Simulation summary

formula, system, theory, remark, distance from Ga to its nearest atom [Å]
Ga interstitial in a-Al3O3N, "defect charge +3, energetically preferred site of each cell, arithmetic mean over cells", r2SCAN, this method missed its lab check; a learned potential made the glass, 1.85
Ga interstitial in a-La2O3, "defect charge +3, energetically preferred site of each cell, arithmetic mean over cells", r2SCAN, this method missed its lab check; a learned potential made the glass, 1.83
Ga interstitial in a-HfO2, "defect charge 0, energetically preferred site of each cell, arithmetic mean over cells", r2SCAN, this method missed its lab check; a learned potential made the glass; charge or spin leaves the guest in some cells, 1.99